{"formula": "foordite (SnNb2O6)", "xc": "DFT-r2SCAN", "hole effective mass in the heaviest direction [m₀]": 5.33, "splitting between the top two valence bands at the VBM [eV]": 1.21, "minimum CB to CB+1 separation ΔE_min around the CBM [eV]": 0.09, "minimum energy spacing between the highest and second-highest valence bands near the band edge [eV]": 1.00, "splitting between the spin-up and spin-down conduction band minima [eV]": 0.00, "energy separation between the VBM and the opposite-spin valence band edge [eV]": 0.00}
{"formula": "monoclinic AgAuBr2", "sg": "C2/m", "xc": "DFT-r2SCAN", "hole effective mass in the heaviest direction [m₀]": 2.88, "splitting between the top two valence bands at the VBM [eV]": 0.34, "minimum CB to CB+1 separation ΔE_min around the CBM [eV]": 1.45, "minimum energy spacing between the highest and second-highest valence bands near the band edge [eV]": 0.24, "r2SCAN hole effective mass averaged in the layer plane [m₀]": 0.78}
{"formula": "LuGaGeO5", "sg": "Pbam", "xc": "DFT-r2SCAN", "hole effective mass in the heaviest direction [m₀]": 6.05, "splitting between the top two valence bands at the VBM [eV]": 0.17, "minimum CB to CB+1 separation ΔE_min around the CBM [eV]": 1.70, "minimum energy spacing between the highest and second-highest valence bands near the band edge [eV]": 0.00, "splitting between the spin-up and spin-down conduction band minima [eV]": 0.00, "energy separation between the VBM and the opposite-spin valence band edge [eV]": 0.00}
{"formula": "Tl2TeO3", "sg": "C2", "xc": "DFT-r2SCAN", "hole effective mass in the heaviest direction [m₀]": 11.41, "hole density-of-states effective mass [m₀]": 8.39, "splitting between the top two valence bands at the VBM [eV]": 0.17, "minimum energy spacing between the highest and second-highest valence bands near the band edge [eV]": 0.09, "heavier-to-lighter carrier mean effective mass ratio": 2.09, "larger of the average electron and hole effective masses [m₀]": 3.02}
{"formula": "LiTiCoSn", "sg": "F-43m", "xc": "r2SCAN+rVV10", "hole effective mass in the heaviest direction [m₀]": 1.43, "splitting between the top two valence bands at the VBM [eV]": 0.00, "minimum CB to CB+1 separation ΔE_min around the CBM [eV]": 0.29, "minimum energy spacing between the highest and second-highest valence bands near the band edge [eV]": 0.00, "electron Fermi surface complexity factor": 3.5}
{"formula": "tetragonal La2O2Te", "sg": "I4/mmm", "xc": "DFT-r2SCAN", "hole effective mass in the heaviest direction [m₀]": 2.42, "hole density-of-states effective mass [m₀]": 3.34, "splitting between the top two valence bands at the VBM [eV]": 1.12, "minimum energy spacing between the highest and second-highest valence bands near the band edge [eV]": 0.00}
{"formula": "tetragonal TlInSe2", "xc": "r2SCAN+rVV10", "hole effective mass in the heaviest direction [m₀]": 1.64, "splitting between the top two valence bands at the VBM [eV]": 0.98, "minimum CB to CB+1 separation ΔE_min around the CBM [eV]": 1.43, "minimum energy spacing between the highest and second-highest valence bands near the band edge [eV]": 0.93, "splitting between the spin-up and spin-down conduction band minima [eV]": 0.00, "energy separation between the VBM and the opposite-spin valence band edge [eV]": 0.00}
{"formula": "In2P2S6", "sg": "R3", "xc": "r2SCAN+rVV10", "hole effective mass in the heaviest direction [m₀]": 3.44, "splitting between the top two valence bands at the VBM [eV]": 1.22, "minimum CB to CB+1 separation ΔE_min around the CBM [eV]": 1.36, "minimum direct VB1–VB2 splitting near the VBM [eV]": 0.87}
{"formula": "hexagonal BaPb2P2", "sg": "P63/mmc", "xc": "r2SCAN+rVV10", "hole effective mass in the heaviest direction [m₀]": 0.36, "splitting between the top two valence bands at the VBM [eV]": 0.88, "minimum CB to CB+1 separation ΔE_min around the CBM [eV]": 0.20, "minimum energy spacing between the highest and second-highest valence bands near the band edge [eV]": 0.67, "larger of the average electron and hole effective masses [m₀]": 0.23}
{"formula": "cubic Rb2NaScI6", "sg": "Fm-3m", "xc": "r2SCAN+rVV10", "hole effective mass in the heaviest direction [m₀]": 1.19, "splitting between the top two valence bands at the VBM [eV]": 0.00, "minimum CB to CB+1 separation ΔE_min around the CBM [eV]": 0.00, "minimum energy spacing between the highest and second-highest valence bands near the band edge [eV]": 0.00, "splitting between the spin-up and spin-down conduction band minima [eV]": 0.00, "energy separation between the VBM and the opposite-spin valence band edge [eV]": 0.00}
{"formula": "BaAg2Se2", "sg": "I4/mmm", "xc": "r2SCAN+rVV10", "hole effective mass in the heaviest direction [m₀]": 1.24, "splitting between the top two valence bands at the VBM [eV]": 0.72, "minimum CB to CB+1 separation ΔE_min around the CBM [eV]": 0.26, "minimum energy spacing between the highest and second-highest valence bands near the band edge [eV]": 0.10, "splitting between the spin-up and spin-down conduction band minima [eV]": 0.00, "energy separation between the VBM and the opposite-spin valence band edge [eV]": 0.00}
{"formula": "γ-CuI", "xc": "r2SCAN+rVV10", "hole effective mass in the heaviest direction [m₀]": 0.79, "splitting between the top two valence bands at the VBM [eV]": 0.00, "minimum CB to CB+1 separation ΔE_min around the CBM [eV]": 3.34, "minimum energy spacing between the highest and second-highest valence bands near the band edge [eV]": 0.00, "measured": "hole mass 1.4 m_e (γ)"}
{"formula": "monoclinic Li5BiO5", "sg": "C2/m", "xc": "DFT-r2SCAN", "hole effective mass in the heaviest direction [m₀]": 4.93, "splitting between the top two valence bands at the VBM [eV]": 0.60, "minimum CB to CB+1 separation ΔE_min around the CBM [eV]": 3.14, "minimum energy spacing between the highest and second-highest valence bands near the band edge [eV]": 0.11, "splitting between the spin-up and spin-down conduction band minima [eV]": 0.00, "energy separation between the VBM and the opposite-spin valence band edge [eV]": 0.00}
{"formula": "tetragonal MgHfN2", "sg": "I41/amd", "xc": "DFT-r2SCAN", "hole effective mass in the heaviest direction [m₀]": 0.741, "splitting between the top two valence bands at the VBM [eV]": 0.00}
{"formula": "rhombohedral AlBN2", "sg": "R-3m", "xc": "DFT-r2SCAN", "hole effective mass in the heaviest direction [m₀]": 1.148, "splitting between the top two valence bands at the VBM [eV]": 0.00}
{"formula": "cubic CsInBr3", "sg": "Fm-3m", "xc": "r2SCAN+rVV10", "hole effective mass in the heaviest direction [m₀]": 0.51, "splitting between the top two valence bands at the VBM [eV]": 2.26, "minimum CB to CB+1 separation ΔE_min around the CBM [eV]": 3.49, "minimum energy spacing between the highest and second-highest valence bands near the band edge [eV]": 1.93}
{"formula": "rhombohedral Tl2CaSe2", "sg": "R-3m", "xc": "r2SCAN+rVV10", "hole effective mass in the heaviest direction [m₀]": 0.47, "splitting between the top two valence bands at the VBM [eV]": 1.39, "minimum CB to CB+1 separation ΔE_min around the CBM [eV]": 0.43, "minimum energy spacing between the highest and second-highest valence bands near the band edge [eV]": 1.29, "splitting between the spin-up and spin-down conduction band minima [eV]": 0.00, "energy separation between the VBM and the opposite-spin valence band edge [eV]": 0.00}
{"formula": "orthorhombic Cu3VSe2S2", "sg": "Cmm2", "xc": "DFT-r2SCAN", "hole effective mass in the heaviest direction [m₀]": 0.851, "splitting between the top two valence bands at the VBM [eV]": 0.03, "electron Fermi surface complexity factor": 2.2}
{"formula": "orthorhombic Ga2GeTe", "sg": "Pmc21", "xc": "r2SCAN+rVV10", "hole effective mass in the heaviest direction [m₀]": 0.83, "splitting between the top two valence bands at the VBM [eV]": 0.03, "minimum CB to CB+1 separation ΔE_min around the CBM [eV]": 0.07, "minimum energy spacing between the highest and second-highest valence bands near the band edge [eV]": 0.01, "larger of the average electron and hole effective masses [m₀]": 0.71}
{"formula": "rhombohedral NaInO2", "sg": "R-3m", "xc": "DFT-r2SCAN", "hole effective mass in the heaviest direction [m₀]": 14.818, "splitting between the top two valence bands at the VBM [eV]": 0.00}
{"formula": "orthorhombic CrSe", "sg": "Cccm", "xc": "r2SCAN+rVV10", "hole effective mass in the heaviest direction [m₀]": 2.60, "splitting between the top two valence bands at the VBM [eV]": 0.31, "minimum CB to CB+1 separation ΔE_min around the CBM [eV]": 0.47, "minimum energy spacing between the highest and second-highest valence bands near the band edge [eV]": 0.10}
{"formula": "orthorhombic ordered CrSeI0.5Br0.5", "sg": "Pmmm", "xc": "r2SCAN+rVV10", "hole effective mass in the heaviest direction [m₀]": 2.50, "splitting between the top two valence bands at the VBM [eV]": 0.18, "minimum CB to CB+1 separation ΔE_min around the CBM [eV]": 0.09, "minimum energy spacing between the highest and second-highest valence bands near the band edge [eV]": 0.00}
{"formula": "anti-K2NiF4-type Sr4Sb2O", "xc": "DFT-r2SCAN", "hole effective mass in the heaviest direction [m₀]": 1.68, "splitting between the top two valence bands at the VBM [eV]": 0.00, "minimum CB to CB+1 separation ΔE_min around the CBM [eV]": 0.43, "minimum energy spacing between the highest and second-highest valence bands near the band edge [eV]": 0.00, "splitting between the spin-up and spin-down conduction band minima [eV]": 0.00, "energy separation between the VBM and the opposite-spin valence band edge [eV]": 0.00}
{"formula": "NiSeO4", "sg": "Cmcm", "xc": "r2SCAN+rVV10", "hole effective mass in the heaviest direction [m₀]": 19.18, "splitting between the top two valence bands at the VBM [eV]": 0.37, "minimum CB to CB+1 separation ΔE_min around the CBM [eV]": 0.41, "minimum energy spacing between the highest and second-highest valence bands near the band edge [eV]": 0.25}